Simulation summary

gallium-doped, cation-deficient ZnO, hexagonal BN-like polymorph with planarity enforced, 8.33% dopant and 4.17% compensating vacancies on cation sites, stress-free, Zn₄₂Ga₄O₄₈ SQS supercell, one configuration by PBEsol => lattice constant a 3.409 Å, lattice constant c 4.458 Å
tetragonal BaTiO₃(001) film (space group P4mm) between two short-circuited IrO₂-terminated SrIrO₃(001) electrodes, 17-cation-layer film, BaO termination, SrIrO₃ (cubic perovskite) strained to the film lattice, abrupt monodomain model by self-consistent HSE06 on r2SCAN+rVV10 geometries (remark: the same calculation in HSE06 missed its lab check; a band edge is near the Fermi level in r2SCAN+rVV10, so carriers may spill into the film; a hybrid is unreliable in the metal) => electron barrier (interface that the polarization points away from) 1.78 eV, electron barrier (interface that the polarization points toward) 1.05 eV, hole barrier (interface that the polarization points away from) 1.52 eV, hole barrier (interface that the polarization points toward) 2.26 eV